Simulation summary

According to LC-ωPBE-D3(BJ)/SMD//B3LYP-D4, the aqueous cleavage of the Si-O bond of Si(OH)3-OC2H5 (a cluster model of deposited SiO2) by acid hydrolysis with H3O⁺ (3 additional explicit water molecules, 1 M etchant, associative mechanism) (remark: this method missed its lab check; probably too high, as the hydronium must stay beside the bond) has a ΔG of the reactant complex vs. separated reactants (25 °C) of 31.0 kJ/mol, a first transition-state free energy with respect to infinitely separated reactants (silicon–oxygen bond formation and hydrogen transfer, 25 °C) of 71.4 kJ/mol, a free energy of the adduct intermediate relative to the isolated reactants at 25 °C of 60.3 kJ/mol, a ΔG(separated reactants → TS2) for Si–O bond cleavage with transfer of hydrogen at 25 °C of 69.4 kJ/mol and a product-complex free energy at 25 °C, referenced to the free reactants of 28.5 kJ/mol.
According to PBE0-D3(BJ)/SMD//B3LYP-D4, the aqueous cleavage of the B-F bond of [BF3-F]⁻ by acid hydrolysis with H3O⁺ (3 further explicit waters, etchant at 1 mol/L, direct path with no adduct) (remark: this method missed its lab check) has a ΔG of the reactant complex vs. separated reactants (25 °C) of 22.3 kJ/mol, a Gibbs energy of activation Δ‡G with respect to the separate reactants (B-O forms as B-F breaks, transfer of 2 H, T = 25 °C) of 126.3 kJ/mol and a product-complex free energy at 25 °C, referenced to the free reactants of 46.3 kJ/mol.
At the LC-ωPBE-D3(BJ)/SMD//B3LYP-D4 level, the aqueous oxidation of the Si-Si bond of SiH(GeH3)2-SiH3 (a cluster model of SiGe) by peracetic acid (etchant conc. 1 M, single-step oxidation, 3 added explicit H₂O) (remark: this method missed its lab check) shows a ΔG of the reactant complex vs. separated reactants (25 °C) of 20.1 kJ/mol, a Gibbs energy of the transition state relative to the separated reactants (2 Si-O bonds form, Si-Si breaks, O-O breaks and 2 H transfers, 25 °C) of 131.4 kJ/mol and a product-complex free energy at 25 °C, referenced to the free reactants of -454.1 kJ/mol.
According to LC-ωPBE-D3(BJ)/SMD//B3LYP-D4, the aqueous cleavage of the Si-O bond of SiF2-O in the ring SiF2O(SiH2O)2 (a cluster model of strained SiO2) by HF (3 further explicit waters, etchant at 1 mol/L, associative path) (remark: this method missed its lab check) has a ΔG of the reactant complex vs. separated reactants (25 °C) of 22.5 kJ/mol, a free energy of TS1 with respect to the isolated reactants at 25 °C (Si–F formation with 2 H transfers) of 42.8 kJ/mol, a free energy of the adduct intermediate relative to the isolated reactants at 25 °C of 24.9 kJ/mol, a ΔG(separated reactants → TS2) for Si–O bond cleavage with transfer of hydrogen at 25 °C of 39.4 kJ/mol and a product-complex free energy at 25 °C, referenced to the free reactants of 11.6 kJ/mol.
According to ωB97M-V/C-PCM//B3LYP-D4, the aqueous cleavage of the Si-Si bond of Si(OSiH3)(SiH3)(OH)-SiH3 (a cluster model of silicon with oxygen) by HF (3 additional explicit water molecules, 1 M etchant, associative mechanism) (remark: this method missed its lab check) has a ΔG of the reactant complex vs. separated reactants (25 °C) of 21.5 kJ/mol, a free energy of the adduct intermediate relative to the isolated reactants at 25 °C of 63.9 kJ/mol, a ΔG‡ of TS2 for Si–Si scission with 3 H transfers at 25 °C, measured from the separated reactants of 84.2 kJ/mol and a product-complex free energy at 25 °C, referenced to the free reactants of -113.8 kJ/mol.
According to PBE0-D3(BJ)/SMD//B3LYP-D4, the reaction of SiH3-H with F⁻ in water that breaks the Si–H bond (3 additional explicit water molecules, 1 M etchant, associative mechanism) (remark: this method missed its lab check) has a ΔG of the reactant complex vs. separated reactants (25 °C) of 27.3 kJ/mol, a ΔG‡(TS1) vs. separated reactants (Si–F formation, 25 °C) of 64.3 kJ/mol, a free energy of the adduct intermediate relative to the isolated reactants at 25 °C of 55.8 kJ/mol, a relative Gibbs energy of TS2 (Si-H cleavage and H transfer, 25 °C, separated reactants = 0) of 100.2 kJ/mol and a product-complex free energy at 25 °C, referenced to the free reactants of -10.5 kJ/mol.
At the PBE0-D3(BJ)/SMD//B3LYP-D4 level, the splitting in aqueous solution, by the F⁻ anion with the NH4⁺ cation, of the Si–N bond in the Si(NH2)3-N(SiH3)2 cluster used to model silicon nitride (extra explicit H2O: 3, etchant: 1 mol/L, preassociated, mechanism: associative) (remark: this method missed its lab check) shows a ΔG of the reactant complex vs. separated reactants (25 °C) of 13.1 kJ/mol, a first transition-state free energy with respect to infinitely separated reactants (silicon–oxygen bond formation and hydrogen transfer, 25 °C) of 54.7 kJ/mol, a free-energy difference at 25 °C (first intermediate, an adduct, minus separated reactants) of 5.0 kJ/mol, a free energy of the hydrogen-transfer transition state TS2 with respect to the isolated reactants at 25 °C of 10.6 kJ/mol, a Gibbs energy ΔG of the 2nd intermediate (addition complex) relative to the infinitely separated reactants at 25 °C of -18.4 kJ/mol and a free energy of the Si–F bond-forming transition state TS3 relative to the isolated reactants at 25 °C of 26.8 kJ/mol.
According to PBE0-D3(BJ)/SMD//B3LYP-D4, the aqueous cleavage of the Sn-O bond of Sn(OH)3-OGa(OH)2(H2O) (a cluster model of an oxide of In, Ga, Zn or Sn, such as IGZO or ITO) by OH⁻ (3 additional explicit water molecules, 1 M etchant, hydrolysis) (remark: this method missed its lab check; includes the metal's uptake of water; the metal may hold too few waters; forms with a further bridge, which can be much lower, were left out) has a ΔG of the reactant complex vs. separated reactants (25 °C) of -106.2 kJ/mol, a Gibbs free energy of activation for Sn–O bond cleavage at 25 °C relative to the separated reactants of -63.6 kJ/mol and a product-complex free energy at 25 °C, referenced to the free reactants of -89.0 kJ/mol.
At the LC-ωPBE-D3(BJ)/SMD//B3LYP-D4 level, the hydrolytic cleavage of the Si-Si bond of Si(SiH3)F2-SiH3 in liquid water (cluster model for Si) (neat H₂O, associative path, 3 added explicit H₂O) (remark: this method missed its lab check) shows a ΔG of the reactant complex vs. separated reactants (25 °C) of 19.7 kJ/mol, a free energy of TS1 with respect to the isolated reactants at 25 °C (Si–O formation with 2 H transfers) of 46.0 kJ/mol, a free-energy difference at 25 °C (first intermediate, an adduct, minus separated reactants) of 26.4 kJ/mol, a Gibbs free energy of TS2 (Si–Si bond cleavage) relative to the separated reactants at 25 °C of 90.7 kJ/mol, a Gibbs free energy change at 25 °C from the separated reactants to the second intermediate, with the bond broken and a new group bonded to the central atom of 77.2 kJ/mol and a product-complex free energy at 25 °C, referenced to the free reactants of -94.2 kJ/mol.
At the ωB97M-V/C-PCM//B3LYP-D4 level, the aqueous cleavage of the In-O bond of In(OH)2(H2O)-OGa(OH)2(H2O) (a cluster model of an oxide of In, Ga, Zn or Sn, such as IGZO or ITO) by HF with H3O⁺ (3 further explicit waters, etchant at 1 mol/L, its parts already together, a path on which the metal first binds the new group) (remark: this method missed its lab check; includes the metal's uptake of water; the metal may hold too few waters; forms with a further bridge, which can be much lower, were left out) shows a ΔG of the reactant complex vs. separated reactants (25 °C) of -124.9 kJ/mol, a ΔG‡(TS1) vs. separated reactants (In–F formation, 25 °C) of -104.1 kJ/mol, a Gibbs energy with respect to the infinitely separated reactants of the intermediate with the bond intact and a new group other than water coordinated to the metal at 25 °C of -148.6 kJ/mol, a Gibbs free energy of TS2 (In–O bond cleavage) relative to the separated reactants at 25 °C of -84.4 kJ/mol and a product-complex free energy at 25 °C, referenced to the free reactants of -131.4 kJ/mol.
According to LC-ωPBE-D3(BJ)/SMD//B3LYP-D4, the aqueous cleavage of the Si-O bond of Si(OH)3-OSO2OH (a cluster model of SiO2 in sulfuric acid) by H3PO4 (3 additional explicit water molecules, 1 M etchant, associative mechanism) (remark: this method missed its lab check) has a ΔG of the reactant complex vs. separated reactants (25 °C) of -27.2 kJ/mol, a ΔG‡(TS1) vs. separated reactants (Si–O formation, 25 °C) of 9.7 kJ/mol, a free energy of the adduct intermediate relative to the isolated reactants at 25 °C of 2.2 kJ/mol and a product-complex free energy at 25 °C, referenced to the free reactants of -33.8 kJ/mol.
At the r2SCAN-D4/SMD//B3LYP-D4 level, V–O bond scission in VO(OH)2-OVO(OH)2, a molecular model of V2O5, via acidic hydrolysis with H3O⁺ in water (3 additional explicit water molecules, 1 M etchant, hydrolysis) (remark: this method missed its lab check; probably too high, as the hydronium must stay beside the bond; includes the metal's uptake of water; the metal may hold too few waters; forms with a further bridge, which can be much lower, were left out) shows a ΔG of the reactant complex vs. separated reactants (25 °C) of 38.1 kJ/mol, a Gibbs free energy of activation for V–O bond cleavage at 25 °C relative to the separated reactants of 73.4 kJ/mol and a product-complex free energy at 25 °C, referenced to the free reactants of 51.3 kJ/mol.
At the ωB97M-V/C-PCM//B3LYP-D4 level, the aqueous cleavage of the Si-C bond of Si(OH)3-CH(SiH3)2 (a cluster model of SiC or SiCO) by OH⁻ (3 further explicit waters, etchant at 1 mol/L, associative path) (remark: this method missed its lab check) shows a ΔG of the reactant complex vs. separated reactants (25 °C) of -14.8 kJ/mol, a ΔG‡(TS1) vs. separated reactants (Si–O formation, 25 °C) of 39.3 kJ/mol, a free energy of the adduct intermediate relative to the isolated reactants at 25 °C of 15.5 kJ/mol, a Gibbs energy of the Si–C cleavage/H-transfer transition state (TS2) at 25 °C measured from the reactants at infinite separation of 56.3 kJ/mol and a product-complex free energy at 25 °C, referenced to the free reactants of -86.7 kJ/mol.
According to r2SCAN-D4/SMD//B3LYP-D4, the aqueous cleavage of the Si-Si bond of Si(GeH3)2(OH)-SiH3 (a cluster model of SiGe) by HF (3 further explicit waters, etchant at 1 mol/L, associative path) (remark: this method missed its lab check) has a ΔG of the reactant complex vs. separated reactants (25 °C) of 15.8 kJ/mol, a free energy of TS1 with respect to the isolated reactants at 25 °C (Si–F formation with 2 H transfers) of 53.0 kJ/mol, a free energy of the adduct intermediate relative to the isolated reactants at 25 °C of 50.5 kJ/mol, a ΔG‡ of TS2 for Si–Si scission with 2 H transfers at 25 °C, measured from the separated reactants of 97.3 kJ/mol and a product-complex free energy at 25 °C, referenced to the free reactants of -78.3 kJ/mol.
According to ωB97M-V/C-PCM//B3LYP-D4, Si–N bond cleavage in Si(NH2)3-N(CH3)SiH3 (a cluster model of SiCN) by F⁻ in aqueous solution (3 additional explicit water molecules, 1 M etchant, associative mechanism) (remark: this method missed its lab check) has a ΔG of the reactant complex vs. separated reactants (25 °C) of 43.4 kJ/mol, a ΔG‡(TS1) vs. separated reactants (Si–F formation, 25 °C) of 74.1 kJ/mol, a free-energy difference at 25 °C (first intermediate, an adduct, minus separated reactants) of 54.1 kJ/mol, a free energy of the hydrogen-transfer transition state TS2 with respect to the isolated reactants at 25 °C of 84.7 kJ/mol, a Gibbs energy ΔG of the 2nd intermediate (addition complex) relative to the infinitely separated reactants at 25 °C of 74.0 kJ/mol and a Gibbs free energy of TS3 (Si-N bond cleavage) relative to the separated reactants at 25 °C of 72.3 kJ/mol.
At the ωB97M-V/SMD//B3LYP-D4 level, the aqueous cleavage of the Si-O bond of Si(OH)2-O in the ring Si(OH)2O(Si(OH)2O)3 (a cluster model of SiO2) by HF with H3O⁺ (extra explicit H2O: 3, etchant: 1 mol/L, preassociated, mechanism: associative) (remark: this method missed its lab check) shows a ΔG of the reactant complex vs. separated reactants (25 °C) of 11.9 kJ/mol, a first transition-state free energy with respect to infinitely separated reactants (silicon–fluorine bond formation and hydrogen transfer, 25 °C) of 43.4 kJ/mol, a free-energy difference at 25 °C (first intermediate, an adduct, minus separated reactants) of 21.3 kJ/mol, a Gibbs energy ΔG of the 2nd intermediate (addition complex) relative to the infinitely separated reactants at 25 °C of 30.3 kJ/mol, a free energy of the H-transfer transition state TS3 relative to the isolated reactants at 25 °C of 45.3 kJ/mol and an Int3 adduct free energy vs. free reactants (25 °C) of 33.8 kJ/mol.
According to PBE0-D3(BJ)/SMD//B3LYP-D4, NH3-induced splitting of Zr(OH)3-OZr(OH)3 (ZrO2 model cluster) at its Zr–O bond under aqueous conditions (microsolvated by 3 extra waters, 1 mol/L etchant, metal binds the entering ligand first) (remark: this method missed its lab check; includes the metal's uptake of water; the metal may hold too few waters; forms with a further bridge, which can be much lower, were left out) has a ΔG of the reactant complex vs. separated reactants (25 °C) of -37.9 kJ/mol, a ΔG‡(TS1) vs. separated reactants (Zr–N formation, 25 °C) of -19.7 kJ/mol, a Gibbs energy with respect to the infinitely separated reactants of the intermediate with the bond intact and a new group other than water coordinated to the metal at 25 °C of -65.2 kJ/mol, a Gibbs free energy of TS2 (Zr–O bond cleavage) relative to the separated reactants at 25 °C of -7.7 kJ/mol and a product-complex free energy at 25 °C, referenced to the free reactants of -25.9 kJ/mol.
According to PBE0-D3(BJ)/SMD//B3LYP-D4, the reaction of the silicon oxynitride model cluster Si(NHSiH3)(OSiH3)(OH)-OSiH3 with aqueous HF2⁻ to break the Si–O bond (3 additional explicit water molecules, 1 M etchant, associative mechanism) (remark: this method missed its lab check) has a ΔG of the reactant complex vs. separated reactants (25 °C) of 14.4 kJ/mol, a ΔG‡(TS1) vs. separated reactants (Si–F formation, 25 °C) of 48.9 kJ/mol, a free-energy difference at 25 °C (first intermediate, an adduct, minus separated reactants) of 37.0 kJ/mol, a Gibbs energy ΔG of the 2nd intermediate (addition complex) relative to the infinitely separated reactants at 25 °C of 38.1 kJ/mol, a Gibbs free energy of TS3 (Si-O bond cleavage) relative to the separated reactants at 25 °C of 50.0 kJ/mol and a product-complex free energy at 25 °C, referenced to the free reactants of 15.3 kJ/mol.
According to r2SCAN-D4/SMD//B3LYP-D4, HF-promoted aqueous hydrolysis of the Si–H bond in a Si(SiH3)3-H cluster representing silicon (3 additional explicit water molecules, 1 M etchant, associative mechanism) (remark: this method missed its lab check) has a ΔG of the reactant complex vs. separated reactants (25 °C) of 30.2 kJ/mol, a free energy of TS1 with respect to the isolated reactants at 25 °C (Si–O formation with 2 H transfers) of 122.9 kJ/mol, a free energy of the adduct intermediate relative to the isolated reactants at 25 °C of 124.0 kJ/mol and a product-complex free energy at 25 °C, referenced to the free reactants of -14.3 kJ/mol.
At the PBE0-D3(BJ)/SMD//B3LYP-D4 level, the aqueous oxidation of the Ge-Ge bond of GeH2(GeH3)-GeH3 (a cluster model of germanium) by HO2⁻ (3 further explicit waters, etchant at 1 mol/L, one-step oxidation) (remark: this method missed its lab check) shows a ΔG of the reactant complex vs. separated reactants (25 °C) of 18.7 kJ/mol, a Gibbs energy of the transition state relative to the separated reactants (2 Ge-O bonds form, Ge-Ge breaks, O-O breaks and H transfer, 25 °C) of 109.8 kJ/mol and a product-complex free energy at 25 °C, referenced to the free reactants of -308.3 kJ/mol.
At the r2SCAN-D4/SMD//B3LYP-D4 level, the aqueous cleavage of the Ge-Ge bond of Ge(GeH3)(OH)2-GeH3 (a cluster model of germanium) by water (helped by ethylenediamine) (3 further explicit waters, etchant at 1 mol/L, associative path) (remark: this method missed its lab check) shows a ΔG of the reactant complex vs. separated reactants (25 °C) of 9.7 kJ/mol, a free-energy difference at 25 °C (first intermediate, an adduct, minus separated reactants) of 44.6 kJ/mol, a Gibbs free energy of TS2 (Ge–Ge bond cleavage) relative to the separated reactants at 25 °C of 74.1 kJ/mol, a Gibbs free energy change at 25 °C from the separated reactants to the second intermediate, with the bond broken and a new group bonded to the central atom of 56.4 kJ/mol, a free energy of the H-transfer transition state TS3 relative to the isolated reactants at 25 °C of 69.3 kJ/mol and a product-complex free energy at 25 °C, referenced to the free reactants of 2.9 kJ/mol.
At the LC-ωPBE-D3(BJ)/SMD//B3LYP-D4 level, the aqueous cleavage of the Hf-O bond of Hf(OH)3-OZr(OH)3 (a cluster model of doped or mixed HfO2) by HF with H3O⁺ (microsolvated by 3 additional H2O, c(preassociated etchant) = 1 mol/L, entering ligand first adds to the metal center) (remark: this method missed its lab check; includes the metal's uptake of water; the metal may hold too few waters; forms with a further bridge, which can be much lower, were left out) shows a ΔG of the reactant complex vs. separated reactants (25 °C) of -120.7 kJ/mol, a ΔG‡(TS1) vs. separated reactants (Hf–F formation, 25 °C) of -104.9 kJ/mol, a Gibbs free energy of the first intermediate (bond intact, new non-water ligand on the metal) relative to the separated reactants at 25 °C of -177.1 kJ/mol, a free energy of the second transition state (2 hydrogen transfers) with respect to the isolated reactants at 25 °C of -122.4 kJ/mol, a Gibbs energy of the 2nd intermediate with respect to the infinitely separated reactants at 25 °C (bond retained, new group other than water coordinated to the metal) of -190.4 kJ/mol and a Gibbs free energy of TS3 (Hf-O bond cleavage) relative to the separated reactants at 25 °C of -118.0 kJ/mol.
According to ωB97M-V/C-PCM//B3LYP-D4, F⁻ attack in aqueous solution that breaks the Si–Si bond of SiF2-Si on a (100)-type edge of a ten-atom silicon cage passivated with hydrogen (3 additional explicit water molecules, 1 M etchant, associative mechanism) (remark: this method missed its lab check) has a ΔG of the reactant complex vs. separated reactants (25 °C) of 42.1 kJ/mol, a free-energy difference at 25 °C (first intermediate, an adduct, minus separated reactants) of -12.3 kJ/mol, a Gibbs energy of the second transition state relative to the separated reactants (Si-O forms and Si-Si breaks, 25 °C) of 26.0 kJ/mol, a Gibbs free energy change at 25 °C from the separated reactants to the second intermediate, with the bond broken and a new group bonded to the central atom of 13.5 kJ/mol, a free energy of the H-transfer transition state TS3 relative to the isolated reactants at 25 °C of 15.0 kJ/mol and a product-complex free energy at 25 °C, referenced to the free reactants of -114.8 kJ/mol.
At the PBE0-D3(BJ)/SMD//B3LYP-D4 level, Si-N bond breaking by 2 HF (aqueous, Si3N4 cluster model Si(OH)3-NH2) (extra explicit H2O: 3, etchant: 1 mol/L, preassociated, mechanism: associative) (remark: this method missed its lab check) shows a ΔG of the reactant complex vs. separated reactants (25 °C) of -13.9 kJ/mol, a first transition-state free energy with respect to infinitely separated reactants (silicon–fluorine bond formation and hydrogen transfer, 25 °C) of 0.9 kJ/mol, a free energy of the adduct intermediate relative to the isolated reactants at 25 °C of -42.1 kJ/mol, a Gibbs free energy of TS2 (Si–N bond cleavage) relative to the separated reactants at 25 °C of -23.4 kJ/mol and a product-complex free energy at 25 °C, referenced to the free reactants of -76.6 kJ/mol.
According to r2SCAN-D4/SMD//B3LYP-D4, the reaction Si(SiH3)2(OH)-SiH3 + HCl (Si-Si cleavage, aqueous, Si cluster model) (3 more waters included explicitly, 1 mol dm⁻³ etchant with its components already associated, proceeds directly with no adduct) (remark: this method missed its lab check) has a ΔG of the reactant complex vs. separated reactants (25 °C) of 13.7 kJ/mol, a free energy of activation (ΔG‡) measured from the separate reactants for Si-Si bond rupture accompanied by Si-Cl bond formation and 2 hydrogen transfers at 25 °C of 128.2 kJ/mol and a product-complex free energy at 25 °C, referenced to the free reactants of -39.1 kJ/mol.
At the DLPNO-CCSD(T)/CBS//B3LYP-D4 plus ωB97M-V/SMD solvation level, HF-induced splitting of In(OH)2(H2O)-PH2 (InP model cluster) at its In–P bond under aqueous conditions (microsolvated by 3 extra waters, 1 mol/L etchant, metal binds the entering ligand first) (remark: this method missed its lab check; includes the metal's uptake of water; the metal may hold too few waters) shows a ΔG of the reactant complex vs. separated reactants (25 °C) of -9.9 kJ/mol, a free energy ΔG at 25 °C of the first activated complex, for transfer of H, taking the separated reactants as zero of 57.5 kJ/mol, a Gibbs energy of the first intermediate relative to the separated reactants (with the bond whole and no new group other than water on the metal, 25 °C) of 16.4 kJ/mol, a Gibbs energy of the 2nd intermediate with respect to the infinitely separated reactants at 25 °C (bond retained, new group other than water coordinated to the metal) of 4.4 kJ/mol, a Gibbs free energy of TS3 (In-P bond cleavage) relative to the separated reactants at 25 °C of 11.5 kJ/mol and a product-complex free energy at 25 °C, referenced to the free reactants of 0.8 kJ/mol.
According to ωB97M-V/SMD//B3LYP-D4, F⁻-induced Si–N bond scission in Si(NH2)3-N(SiH3)2 (a cluster representing silicon nitride) in water (3 additional explicit water molecules, 1 M etchant, associative mechanism) (remark: this method missed its lab check) has a ΔG of the reactant complex vs. separated reactants (25 °C) of 28.4 kJ/mol, a ΔG‡(TS1) vs. separated reactants (Si–F formation, 25 °C) of 53.2 kJ/mol, a free energy of the adduct intermediate relative to the isolated reactants at 25 °C of 49.5 kJ/mol, a Gibbs free energy of TS2 (Si–N bond cleavage) relative to the separated reactants at 25 °C of 85.8 kJ/mol and a product-complex free energy at 25 °C, referenced to the free reactants of 14.4 kJ/mol.
At the DLPNO-CCSD(T)/CBS//B3LYP-D4 plus ωB97M-V/SMD solvation level, Si nitride Si-N bond cleavage by NH2O⁻ (Si(OH)3-NH2 cluster, aqueous phase) (3 additional explicit water molecules, 1 M etchant, associative mechanism) (remark: this method missed its lab check) shows a ΔG of the reactant complex vs. separated reactants (25 °C) of -21.3 kJ/mol, a ΔG‡(TS1) vs. separated reactants (Si–O formation, 25 °C) of 18.5 kJ/mol, a free-energy difference at 25 °C (first intermediate, an adduct, minus separated reactants) of 5.0 kJ/mol, a free energy of the hydrogen-transfer transition state TS2 with respect to the isolated reactants at 25 °C of 22.8 kJ/mol, a Gibbs energy ΔG of the 2nd intermediate (addition complex) relative to the infinitely separated reactants at 25 °C of 4.6 kJ/mol and a free energy of the H-transfer transition state TS3 relative to the isolated reactants at 25 °C of 6.6 kJ/mol.
At the LC-ωPBE-D3(BJ)/SMD//B3LYP-D4 level, the Si–O bond-breaking reaction in the etching of SiGe oxide by aqueous HF with H3O⁺, modeled by the Si(OH)3-OGe(OH)3 cluster (extra explicit H2O: 3, etchant: 1 mol/L, preassociated, mechanism: associative) (remark: this method missed its lab check) shows a ΔG of the reactant complex vs. separated reactants (25 °C) of 16.8 kJ/mol, a first transition-state free energy with respect to infinitely separated reactants (silicon–fluorine bond formation and hydrogen transfer, 25 °C) of 60.9 kJ/mol, a free-energy difference at 25 °C (first intermediate, an adduct, minus separated reactants) of 30.6 kJ/mol, a Gibbs energy ΔG of the 2nd intermediate (addition complex) relative to the infinitely separated reactants at 25 °C of 21.7 kJ/mol, a Gibbs free energy of TS3 (Si-O bond cleavage) relative to the separated reactants at 25 °C of 36.6 kJ/mol and a product-complex free energy at 25 °C, referenced to the free reactants of 11.0 kJ/mol.
At the ωB97M-V/C-PCM//B3LYP-D4 level, the aqueous cleavage of the Si-N bond of Si(NH2)3-NHSi(CH3)3 (a cluster model of SiCN) by water (helped by H3PO4) (3 further explicit waters, etchant at 1 mol/L, associative path) (remark: this method missed its lab check) shows a ΔG of the reactant complex vs. separated reactants (25 °C) of 2.8 kJ/mol, a ΔG‡(TS1) vs. separated reactants (Si–O formation, 25 °C) of 15.6 kJ/mol, a free-energy difference at 25 °C (first intermediate, an adduct, minus separated reactants) of 15.3 kJ/mol, a free energy of the second transition state (2 hydrogen transfers) with respect to the isolated reactants at 25 °C of 26.0 kJ/mol, a Gibbs energy ΔG of the 2nd intermediate (addition complex) relative to the infinitely separated reactants at 25 °C of -43.8 kJ/mol and an Int3 adduct free energy vs. free reactants (25 °C) of -31.1 kJ/mol.
At the ωB97M-V/SMD//B3LYP-D4 level, the aqueous oxidation of the Si-Si bond of Si(OSiH3)2(SiH3)-SiH3 (a cluster model of silicon under its native oxide) by HO2⁻ (reactants plus 3 explicit H2O, etchant conc. 1 M, multistep oxidative route) (remark: this method missed its lab check) shows a ΔG of the reactant complex vs. separated reactants (25 °C) of 17.8 kJ/mol, a free energy of the adduct intermediate relative to the isolated reactants at 25 °C of -9.7 kJ/mol, a Gibbs energy at 25 °C of the 2nd TS (forming bond Si–O, breaking bonds Si–Si and O–O) minus that of the separated reactants of 13.3 kJ/mol and a product-complex free energy at 25 °C, referenced to the free reactants of -557.2 kJ/mol.
According to LC-ωPBE-D3(BJ)/SMD//B3LYP-D4, the aqueous cleavage of the Si-Si bond of Si(SiH3)2(OH)-SiH3 (a cluster model of silicon) by water (helped by H3PO4) (3 further explicit waters, etchant at 1 mol/L, direct path with no adduct) (remark: this method missed its lab check; a structure keeps a stray imaginary mode) has a ΔG of the reactant complex vs. separated reactants (25 °C) of 9.8 kJ/mol.